A Zn atom (bonded to 4 O; to 5 O without the defect; 2.77 Å from the defect) at interstitial H (charge -1; as H on metal; nearest metals Zn at 1.6 Å, Zn at 1.6 Å, Zn at 2.8 Å, Zn at 2.9 Å and Zn at 3.2 Å) in amorphous gallium zinc oxide with an atomic Ga:Zn ratio of 1:5 was studied in LAK on r²SCAN geometries (remark: such values missed their lab check; a learned potential made the glass; usually not the lowest form at this charge; includes a lasting rearrangement of the glass; the sign means little, as η is near 1), where its ⁶⁷Zn C_Q equals -26.9 MHz.
Within RPBE//rev-vdW-DF2, the reaction MoO2Cl2* → MoO2Cl* + Cl* on Si-terminated Mo3Si(110) precovered with 7.4 CH3 per nm² (1.35 nm² cell) (remark: the layer has a lower arrangement that the search missed; the saddle has no imaginary mode on a rigid slab; the surface itself rearranges; the layer rearranges into a higher form than its reference, and a lower one may exist) is found to have a transition-state level on the energy profile, with the gas-phase reactant as zero of 2.47 eV and a change in apparent activation energy relative to the clean surface, both measured from the gas phase of 3.45 eV.
The W_{Hf}–Va_{O} pair in baddeleyite-type HfO2 (charge -2, spin 1, on the O site with 3 Hf at a mean 2.08 Å, about C1 symmetry, nucleus: Hf with 6 O at 2.06 to 2.38 Å and 1 W at 2.75 Å, 2.75 Å from the atom with the most spin) was studied in HSE06 (remark: hardly checked against measurements for such a metal; the ground state is unsure; the isotropic part lacks core polarization), where its A_iso(¹⁷⁷Hf) equals -23.6 MHz and its ¹⁷⁷Hf anisotropic hyperfine parameter b (A∥ = a + 2b) equals -0.80 MHz.
Within rev-vdW-DF2, the reaction Si2H6* → SiH3SiH2* + H* on Co/Si-terminated CoSi(100) precovered with 4.3 PF3 per nm² (1.17 nm² cell) is found to have a Si-H bond length in the transition state (breaking bond) of 2.27 Å, a ν‡ (magnitude of the imaginary frequency, fixed slab) of 375 1/cm, a q_ads(TS), net Bader charge of 0.07 e and a zero-point energy contribution to the forward activation barrier of -0.07 eV.
a near-interface V_N–O defect in the HfO2/GaN(0001) stack (1.5 Å into the GaN from interface 1, the Ga face, (0001), of GaN against HfO2) was studied in r2SCAN (remark: one site in one model; its depth differs with its charge; not checked against measurements), where its binding energy Eb referenced to an isolated O atom, positive for a bound state, with the defect charge unchanged at -1 equals 7.37 eV.
The etch step (*Ge)3GeBr + NH3(g) → (*Ge)3Ge(NH2) + HBr(g) (NH3 replacing Br) on Ge(111):Br with one Br per top Ge (1.25 nm² cell) was studied in HSE06-D3(BJ)//r²SCAN+rVV10 (remark: not checked against measurements; other bonds change too), where its overall reaction energy, separated reactants to separated products equals 0.88 eV, its reaction energy from the separated reactants to the adsorbed products, before desorption equals 0.50 eV and its desorption energy (E_des) of the gas-phase product equals 0.38 eV.
Within r2SCAN, an O atom (bonded to 1 In and 2 Ga; 2.80 Å from the defect) at an O vacancy with one H 3.1 Å away (charge -1; as H on metal; the missing O was bonded to 1 Ga and 2 Zn; the metals nearest to the vacant site are Zn at 1.6 Å, Ga at 1.6 Å, Zn at 2.2 Å, Zn at 2.6 Å and In at 3.3 Å) in amorphous In-Ga-Zn oxide (In:Ga:Zn = 2:1:1) (remark: not checked against measurements; a learned potential made the glass; the structure isn't a minimum in HSE06; it may ionize in a larger cell; metals trap two of the electrons, and in HSE06 such forms are almost never as stable as charge +1; without the cell's charged background, about 0.2 eV higher per unit of positive charge; with the core hole its sign may differ) is found to have an O 1s binding energy shift in the initial-state approximation, relative to the O mean in the pristine film of 0.24 eV and an O 1s binding energy shift in the initial-state approximation, relative to the same atom without the defect of 0.01 eV.
Within rev-vdW-DF2, surface decomposition of Pt(CH3)* to Pt* + CH3* over Pt(111) (remark: this method puts whole depositions too far uphill) is found to have an energy change of the surface reaction, each species adsorbed on its own of 0.22 eV.
Solute Mn atoms in cubic RuTi (space group Pm-3m) (rich limits set by the pure elements or spontaneous vacancies, ignoring other compounds) was studied in optB86b-vdW on r²SCAN geometries (remark: the same calculation in r2SCAN missed its lab check; this route is in doubt), where its equilibrium activation energy Q for diffusion via Ru vacancies in the Ru-rich limit, measured from its lowest-energy site equals 7.32 eV and its activation energy for Ru-vacancy-mediated diffusion at equilibrium under Ti-rich conditions, referenced to the most stable site equals 5.22 eV.
A Zn atom (bonded to 4 O; 3.93 Å from the defect) at interstitial H (charge +1; as a hydroxyl; nearest metals In at 2.4 Å, Zn at 2.4 Å, In at 2.7 Å, Zn at 2.7 Å and In at 2.7 Å) in amorphous indium zinc oxide with an atomic In:Zn ratio of 1:1 was studied in r2SCAN (remark: not checked against measurements; a learned potential made the glass; without the cell's charged background, about 0.2 eV higher per unit of positive charge; with the core hole its sign may differ), where its Zn 1s binding energy shift in the initial-state approximation, relative to the Zn mean in the pristine film equals -0.19 eV and its Zn 1s binding energy shift in the initial-state approximation, relative to the same atom without the defect equals 0.00 eV.
Within r2SCAN, an O atom (bonded to 2 Ga and 2 Zn; to 2 Ga and 1 Zn without the defect; 2.57 Å from the defect) at an O vacancy (charge +2; the missing O was bonded to 2 Ga and 1 Zn; nearest metals Ga at 2.0 Å, Ga at 2.3 Å, Zn at 2.5 Å, Ga at 3.1 Å and Ga at 3.4 Å) in amorphous Ga-Zn oxide (Ga:Zn = 2:1) (remark: not checked against measurements; a learned potential made the glass; includes a lasting rearrangement of the glass; without the cell's charged background, about 0.2 eV higher per unit of positive charge; with the core hole its sign may differ) is found to have an O 1s binding energy shift in the initial-state approximation, relative to the O mean in the pristine film of 0.86 eV and an O 1s binding energy shift in the initial-state approximation, relative to the same atom without the defect of 0.44 eV.
an O vacancy near the interface of amorphous SiO2 on monolayer MoS2 (3.2 Å into the amorphous SiO2 from interface 1, total charge 0, reaction: Si-Si + H2O → Si-OH + H-Si) was studied in HSE06+D3(BJ) (remark: one path at one site in one model; an end point may not be fully relaxed; may include a change elsewhere in the stack; the reactants have a lower arrangement; not checked against measurements), where its ETS − EIS equals 1.07 eV and its reaction energy equals -1.37 eV.
a free-standing (110) film of 6 cation layers cut from tetragonal (P42/nmc) ZrO2 (indexed on a 3.6 × 3.6 × 5.2 Å cell, with 2 HCl taken up on each face per 26 Å² cell) was studied in r²SCAN on r²SCAN+rVV10 geometries (remark: not checked against measurements; the bare film is only metastable; it may have no barrier to the lower form; only metastable), where its mean HCl uptake energy per molecule, relative to the adsorbate-free film (negative if downhill) equals -1.542 eV.
Within PBEsol + Landauer transport, Al at the Σ9 (114)[1-10] symmetric tilt grain boundary in bcc W (substituting for W, 4.69 solute atoms per nm²) (remark: the same calculation in r2SCAN missed its lab check on pure metals' clean boundaries; may not be converged) is found to have an impurity-induced excess boundary resistance (resistance × area) of 0.42 fΩ m², a specific resistance (resistance × area) of 1.64 fΩ m², an electron reflection coefficient R (mean) of 61.0 % and a G/A (Landauer) of 0.3712 ×10¹⁵ S/m².
A Ga atom (bonded to 5 O; to 4 O without the defect; 3.61 Å from the defect) at interstitial H (charge -1; as H on metal; nearest metals In at 1.8 Å, In at 2.0 Å, Ga at 2.7 Å, Ga at 2.9 Å and Ga at 3.0 Å) in amorphous In-Ga oxide (In:Ga = 1:2) was studied in r2SCAN (remark: not checked against measurements; a learned potential made the glass; usually not the lowest form at this charge; without the cell's charged background, about 0.2 eV higher per unit of positive charge; with the core hole its sign may differ), where its Ga 1s binding energy shift in the initial-state approximation, relative to the Ga mean in the pristine film equals -0.29 eV and its Ga 1s binding energy shift in the initial-state approximation, relative to the same atom without the defect equals -0.31 eV.
Within DD-PBE0 on HSE06 geometries, the Au_{Si}–Mn_{i} pair in diamond cubic Si (charge -1, spin 5/2, about C3v symmetry, nucleus: Au with 4 Si at 2.33 to 2.43 Å and 1 Mn at 2.52 Å, part of the defect, 2.52 Å from the atom with the most spin) (remark: transition-metal guests' couplings missed their lab check; sensitive to the k-mesh) is found to have an A_iso(¹⁹⁷Au) of 1.79 MHz and a ¹⁹⁷Au anisotropic hyperfine coupling b (A∥ = a + 2b) of -0.86 MHz.